Simulation summary

| formula | symmetry | experimental value | theory | formation energy [eV per atom] |
|---|---|---|---|---|
| ScCl$_{3}$ | #176 | ScCl3 (R-3): formation enthalpy -925.1 kJ/mol (298 K) | r2SCAN+D4 | -2.40 |
| SrHgO$_{2}$ | #166 | - | r2SCAN+rVV10 | -1.88 |
| MnFeO3 | C2 | - | PBE+U | -1.75 |
| ThPdSn | F-43m | - | DFT-r2SCAN | -0.95 |